First-principles data

Compound	Symmetry	Case	Method	Result
Zn4SSe2Te	R3m	(11-20) surface, 10.0 Å film	vdW-DF3-opt2	ionization potential 5.58 eV
Al₄Co₃Cu	P2/m	substitutional Ni on the Cu site (NiCu), 1 in 4	SevenNet-l3i5 (machine-learned potential)	substitution energy -0.44 eV
Al2PN	Cm	Zn substituting for Al (site 2 of 4), 5.56% Zn	HSE06+D3(BJ)	calculated widest gap near the Fermi level 2.254 eV; calculated gap between filled and empty levels 0.000 eV; net spin moment of the cell 0.997 μB; largest spin moment on one atom 0.146 μB
pyrite-type F₂Fe	-	substitutional Al on the Fe site (AlFe), 1 in 16	DFT-r2SCAN	substitution energy -6.22 eV
C₂N₃Zr₅	I4/mmm	(110) slab, 9.2 Å film	DFT-r2SCAN	mean distance to the nearest neighbour 2.210 Å; distance between the film's outermost nuclei 7.087 Å; shortest distance between two atoms 2.062 Å
chalcopyrite BCuSe₂	-	-	DFT-r2SCAN	lattice constant a 5.291 Å; lattice constant c 9.666 Å
Co3PdNi6	P21/m	Fe substituting for Pd, 1 in 4	DFT-PBEsol	density of states within about 0.4 eV of the Fermi level 1.173 states/eV per atom; spin polarisation near the Fermi level -65.19 %; net spin moment of the cell 39.67 μB; largest spin moment on one atom 2.881 μB
NiRuY₂	P4/mmm	(110) slab, 4.7 Å film	DFT-PBEsol	surface energy 1.35 J/m2
CoFeNi₂	P-3m1	(11-20) slab, 3.7 Å film	DFT-r2SCAN	work function 4.11 eV
Ba₃O₉Ta₂Ti	P-3m1	neutral Ti-on-Ta antisite (TiTa), 45-atom cell	DFT-r2SCAN	density of states within about 0.4 eV of the Fermi level 0.251 states/eV per atom
TiSiO4	P-421m	(100) surface, 10.9 Å film	r2SCAN+D3(BJ)-ATM	electron affinity 5.70 eV
Al₃PdZr₂	P6₃/mmc	-	HSEsol+SOC	density of states within about 0.4 eV of the Fermi level 0.682 states/eV per atom